Computed values

When one triplet O2 molecule in hydrogenated amorphous SiC with 42 atomic percent hydrogen (simulated as Si40C44H60) (at one cell's lowest site, centred 2.07 Å from the nearest atom of the undisturbed glass, closest contact O to H 1.97 Å) is calculated with rev-vdW-DF2 on r2SCAN+rVV10 geometries (remark: not checked against measurements; the glass is a bond-switching model; the search can miss sites where the gas takes an electron or reacts), the insertion energy (from the gas phase, negative when bound) is 0.17 eV. When one HF molecule in hydrogenated amorphous silicon carbon nitride (SiCN:H) with 21 at.% H (model composition Si46N32C26H28) (at one cell's lowest site, centred 2.01 Å from the nearest atom of the undisturbed glass, closest contact H to N 1.62 Å) is calculated with r2SCAN on r2SCAN+rVV10 geometries (remark: not checked against measurements; the glass is a bond-switching model; for the intact gas, which may also react with the glass), the insertion energy (from the gas phase, negative when bound) is -0.60 eV. When interstitial Co in amorphous SiOCN containing 11% H (charge +2, Fermi level at mid-gap, mean over cells' lowest sites) is calculated with DFT-r2SCAN (remark: not checked against measurements; the glass is a bond-switching model), the solution energy with respect to elemental bulk Co is 4.26 eV and the solution energy relative to an isolated Co atom is -0.37 eV. When an interstitial Cu impurity in carbon-doped silicon oxide (SiCOH) with 2 CH3 per 3 Si (charge +2, Fermi level at mid-gap, mean over cells' lowest sites) is calculated with PBEsol on r2SCAN geometries (remark: not checked against measurements; the glass is a bond-switching model), the solution energy with respect to elemental bulk Cu is 5.58 eV and the solution energy relative to an isolated Cu atom is 1.50 eV. We ran RPBE on r2SCAN geometries on interstitial Ag (Ag_i) in W2C (space group P-31m, trigonal) (remark: not checked against measurements) and found that its Ag defect formation energy (reference: elemental bulk Ag) is 6.16 eV. When C trapped at a vacancy of Al in CuAl2 (space group I4/mcm) (C next to 4 Al, including the vacancy's formation, C taken from diamond, removed Al referred to the pure element) is calculated with RPBE on rescaled r2SCAN geometries (remark: not checked against measurements), the solution energy without ZPE correction is 2.18 eV. When interstitial N (N_i) in Pt (space group Fm-3m, cubic) (most stable site, N next to 4 Pt, N taken from NH3 with release of H2) is calculated with DFT-r2SCAN (remark: this method missed its lab check on heats of solution; run without spin, though r2SCAN would give the crystal moments), the solution energy without ZPE correction is 2.96 eV and the zero-point-corrected energy of solution ΔE_sol is 2.57 eV. We ran rev-vdW-DF2 on r2SCAN+rVV10 geometries on one N2 molecule in amorphous SiOCN (hydrogen content 11 at.%, cell composition Si40O40N18C10H14) (at one cell's lowest site, centred 2.8 Å from the nearest atom of the undisturbed glass, closest contact N to H 2.56 Å) (remark: not checked against measurements; the glass is a bond-switching model; for the intact gas, which may also react with the glass) and found that its insertion energy (from the gas phase, negative when bound) is -0.28 eV. When an additional ruthenium atom in the amorphous La2O3 matrix (charge 0, mean over cells' lowest sites) is calculated with HSE06 on r2SCAN geometries (remark: not checked against measurements; a learned potential made the glass; the glass settled further in some cells; this method may prefer other sites), the solution energy relative to an isolated Ru atom is -3.24 eV. We ran r2SCAN+rVV10 on one CH4 molecule in porous organosilicate glass (SiCOH) with a CH3:Si ratio of 2:3 (Si27C18O45H54 model) (at one cell's lowest site, centred 2.55 Å from the nearest atom of the undisturbed glass, closest contact H to H 2.34 Å) (remark: not checked against measurements; the glass is a bond-switching model) and found that its insertion energy (from the gas phase, negative when bound) is -0.23 eV and its zero-point correction to the dissolution energy is 0.05 eV. We ran optB86b-vdW on r2SCAN geometries on interstitial Ru (Ru_i) in ZrB2 (space group P6/mmm, hexagonal) (remark: not checked against measurements; may not be converged with the cell's size; it pushes an atom of B off its site) and found that its Ru defect formation energy (reference: elemental bulk Ru) is 8.76 eV. When an extra Cu atom in amorphous Na2Si2O5 (charge +2, Fermi level at mid-gap, mean over cells' lowest sites) is calculated with DFT-r2SCAN (remark: not checked against measurements; a learned potential made the glass), the solution energy with respect to elemental bulk Cu is 2.16 eV and the solution energy relative to an isolated Cu atom is -1.73 eV.